DFT results

Crystal & System & Functional & Remark & (0/-1) charge transition level above the a-InGa₃Zn₂O₈ VBM [eV] \\
\hline
Zn_Hf near the a-HfO₂/a-InGa₃Zn₂O₈ interface & interface 1, depth 0.1 Å into a-InGa₃Zn₂O₈, 6 oxygen neighbors & HISS & one site in one model; a metastable level in HSE06; includes a wider rearrangement of the stack; not converged with the cell's size; the same calculation in HSE06 missed its lab check & 2.20 \\